Simulation summary

Task: estimate the PBE result for TaSe₂ (space group P6₃/mmc, #194) (+1.5% biaxial strain parallel to (0001)).
Answer: density of electronic states g(E) within roughly 0.2 eV on either side of the Fermi level 0.826 states/eV per atom

Q: What does r2SCAN+D3(BJ) give for NbW2MoS5Te3 (space group Pm) (-3% biaxial strain in the (001) plane)?
A: The longest center-to-vertex distance in the Nb coordination polyhedron is 2.398 Å and the ε_zz (z normal to the (001) plane) is 1.712 %.

Q: What does SevenNet-l3i5 (machine-learned potential) give for ZrO₂ (space group P4₂/nmc, #137)?
A: The lowest optical-branch frequency at the BZ center (negative for an imaginary mode) is 58.11 cm-1.

Q: What does PBEsol give for AlGaPSb (space group Pm, #6)?
A: The cell volume per atom is 24.2 Å^3/atom.

Task: estimate the PET-OMat-S (machine-learned potential) result for FeCo8Ni (space group P3m1).
Answer: lowest optical-branch frequency at the BZ center (negative for an imaginary mode) 45.52 cm-1

Task: estimate the LDA result for NbSiC₂ (space group P3̄m1, #164).
Answer: density of electronic states g(E) within roughly 0.2 eV on either side of the Fermi level 0.197 states/eV per atom

Q: What does PBE give for ScGaN2 (space group R-3m) (+1.5% uniaxial strain along [0001])?
A: The cell volume per atom is 10.8 Å^3/atom.

Q: What does PBEsol give for WTi₂VO₈ (space group Pm, #6)?
A: The magnetization M is 0.17 μ_B/atom.